Computed values

Task: estimate the rev-vdW-DF2//r²SCAN+rVV10 result for methoxo(methyl)bis(methylcyclopentadienyl)hafnium adsorbed on a full inhibitor layer of butylphosphonic acid (bound by BuPO3H2 → PC4H10O3* + ½ H2; 5.4 per nm²) on pristine Cu(111) (1.48 nm² cell) (remark: not checked against measurements).
Answer: energy of molecular adsorption, with negative values meaning bound -0.50 eV

Q: What does optB88-vdW on rev-vdW-DF2 geometries give for an ordered monolayer of the alkyne C8H6 (R-C≡CH → RCC* + ½ H2, R = phenyl) on clean ruthenium (0001) surface (3.17 molecules per nm², 1 per cell) (remark: this kind of calculation missed its lab check; such changes were mostly too negative; noisy by about 0.05 eV)?
A: The change in work function after coating (Δφ) is -1.13 eV.

Task: estimate the transition-state theory on r²SCAN+rVV10 result for the reaction [C2H3O2]* + Mo(MeCp)(CO)2(NO) → [C2H3O2]Mo(MeCp)(CO)(NO)* + CO (Mo(MeCp)(CO)2(NO) = dicarbonyl(methylcyclopentadienyl)(nitrosyl)molybdenum) at a full inhibitor layer of acetic acid (bound by AcOH → C2H3O2* + ½ H2; 7.4 per nm²) on bare W(110) (1.48 nm² cell, gas at 10 Pa) (remark: not checked against measurements; an unconfirmed saddle; with estimated vibrations).
Answer: log10 of the site-normalised net rate (s⁻¹) at 150 °C, parallel reactions not considered -19.7, log10 of the site-normalised net rate (s⁻¹) at 250 °C, parallel reactions not considered -16.9 and log10 of the site-normalised net rate (s⁻¹) at 350 °C, parallel reactions not considered -15.0

Task: estimate the ωB97M-V/C-PCM//B3LYP-D4 result for the aqueous cleavage of the Si-Si bond of Si(OSiH3)2(SiH3)-SiH3 (a cluster model of silicon under its native oxide) by F⁻ (3 further explicit waters, etchant at 1 mol/L, associative path) (remark: this method missed its lab check; the change with temperature is unreliable; rough, as its top isn't a saddle).
Answer: log10 of the Eyring rate constant per bond (s⁻¹) at 80 °C and 1 M etchant 1.4

Task: estimate the HSE06 on r²SCAN geometries result for a Zn atom (bonded to 4 O; 3.51 Å from the defect) at an O vacancy (charge +2; the missing O was bonded to 2 In, 1 Ga and 1 Zn; nearest metals In at 2.3 Å, In at 2.3 Å, Zn at 2.5 Å, Ga at 2.9 Å and In at 3.3 Å) in amorphous oxide with a metal composition of In:Ga:Zn = 5:1:3 (remark: such values missed their lab check; a learned potential made the glass; the structure isn't a minimum in HSE06; includes a lasting rearrangement of the glass).
Answer: ⁶⁷Zn NMR quadrupolar coupling parameter C_Q 36.6 MHz

Q: What does LDA give for AlN (wurtzite), B content 16.7% of cation sites ((0001) film at +3% biaxial strain, one quasi-random Al40B8N48 cell, single domain) (remark: not checked against measurements)?
A: The stiffness coefficient C11 is 349 GPa, the stiffness coefficient C12 is 101 GPa, the stiffness coefficient C13 is 121 GPa, the stiffness coefficient C33 is 307 GPa and the stiffness coefficient C44 is 131 GPa.

Q: What does PBEsol + Landauer transport give for Ti at the symmetric Σ9 (221)[11̄0] tilt GB in Rh (fcc) (substituting for Rh, 1.15 solute atoms per nm²) (remark: the same calculation in r2SCAN missed its lab check on pure metals' clean boundaries; may not be converged)?
A: The RA_doped − RA_clean is 0.053 fΩ m², the RA is 0.460 fΩ m², the 1 − T̄ (T̄ = mean electron transmission probability) is 50.8 % and the ballistic Landauer conductance per unit area is 1.104 ×10¹⁵ S/m².

Q: What does DD-r²SCAN give for Pd_Al in corundum (aluminium oxide) (net spin 1 μB at charge -2 and 0 μB at charge -3) (remark: such barriers missed their lab check, and real ones can be far lower)?
A: The electron capture barrier E_b (classical, CCD, initial charge state q = -2) is 0.03 eV and the Marcus barrier for electron capture in charge state -2 is 0.04 eV.

Task: estimate the ωB97M-V/SMD//B3LYP-D4 result for aqueous acid attack by H₃O⁺ on cluster-modeled GaAs (Ga(OH)₂(H₂O)-AsH₂) with hydrolytic Ga-As bond rupture (1 further explicit water, etchant at 1 mol/L, hydrolysis) (remark: this method missed its lab check; includes the metal's uptake of water; the metal may hold too few waters; with so few waters the separated reactants lie too high, so the etchant seems too reactive).
Answer: complexation free energy at 25 °C (reactant complex minus separated reactants) -24.7 kJ/mol, Gibbs energy at 25 °C of the hydrogen-transfer transition state TS1 with respect to the infinitely separated reactants 48.4 kJ/mol, relative Gibbs free energy of the intermediate at 25 °C (bond not yet cleaved, nothing new on the metal centre apart from water, separated reactants = 0) 0.2 kJ/mol and product-complex free energy at 25 °C, referenced to the free reactants 0.8 kJ/mol

Q: What does r²SCAN+rVV10 give for GaN:Sc (41.7 cat%), layered hexagonal structure with the layers fixed flat (clamped to the wurtzite phase's (0001) plane at +3% biaxial strain, one quasi-random Ga28Sc20N48 cell)?
A: The effective coordination number of gallium is 3.8, the mean bond length around Ga is 1.970 Å, the effective coordination number of scandium is 4.6, the mean bond length around Sc is 2.107 Å, the effective coordination number of nitrogen is 4.0 and the mean bond length around N is 2.023 Å.

Task: estimate the HSE06 result for a vacancy of N next to a vacancy of Si in beta-Si3N4 (P63/m) (charge +1, spin 1, on the N site with 3 Si at a mean 1.73 Å, about C1 symmetry, nucleus: N with 2 Si at 1.69 to 1.70 Å, with the most spin).
Answer: ¹⁴N isotropic hyperfine coupling constant 20.7 MHz, ¹⁴N anisotropic hyperfine constant b (A∥ = a + 2b) 18.0 MHz, ¹⁴N nuclear quadrupole coupling constant 5.14 MHz, EFG asymmetry parameter η 0.57, Voronoi atomic spin population ρ 0.805 electrons and spin-up minus spin-down s occupation in the atom's PAW sphere 0.025 electrons

Task: estimate the r²SCAN+rVV10 result for the reaction Hf-O + H2O → Hf-OH + H-O of one molecule with one Hf-O bond in Hf₂Si₂O₅N₂ with an amorphous structure (at one 1.96 Å bond picked for a low product, with the attacked Hf bonded to 6 O, and the leaving O to 2 Hf at an angle of 147° to the bond, at the transition state) (remark: a learned potential made the glass; other bonds change too; the attacked bond doesn't fully break).
Answer: imaginary-mode wavenumber with the rest of the host held rigid 888 1/cm, distance between the attacked Hf and the leaving O 2.05 Å, distance between the attacked Hf and the O of the molecule 2.34 Å, d(O_molecule–H_transferred) 1.20 Å and distance between the leaving-group oxygen and the transferring hydrogen 1.28 Å